Computed values

FeCuPd8Pt in Cm by AM05 → magnetic moment 0.5 μB per atom
MnPd8 in I4/mmm by mBEEF → magnetic moment 0.8 μB per atom
cubic ScHfRhCo in F-43m, #216 by DFT-HSE06 → magnetic moment 0.3 μB per atom
Cs2UBr6 in Fm-3m, (111) surface, 19.1 Å film by rVV10+U → magnetic moment 0.2 μB per atom
orthorhombic RuPd<sub>5</sub>Pt<sub>3</sub> in Imm2, #44 by DFT (LDA) (remark: doubtful) → magnetic moment 0.0 μB per atom
orthorhombic TaCo<sub>5</sub> in Cmmm, #65 by DFT-PBEsol → magnetic moment 0.8 μB per atom
monoclinic VNbO<sub>4</sub>(110) slab in C2/m, #12, 3.7 Å film by DFT-HSE06 → magnetic moment 0.3 μB per atom
YMn6Ge6 in P6/mmm, (10-11) facet, 7.7 Å thick layer by DFT-PBEsol → magnetic moment 1.0 μB per atom
MnSn4Te5 in I4, (110) surface, 6.9 Å film by r2SCAN+rVV10 (remark: not the ground state) → magnetic moment 0.5 μB per atom
trigonal MgSnCoF<sub>6</sub>(11-20) slab in P312, #149, 10.6 Å film by DFT-r2SCAN → magnetic moment 0.3 μB per atom
orthorhombic CoNi<sub>5</sub> in Cmmm, #65 by DFT-PBEsol → magnetic moment 0.8 μB per atom
Nb2MnFe2Al in Cmcm by DFT-HSE06 → magnetic moment 1.3 μB per atom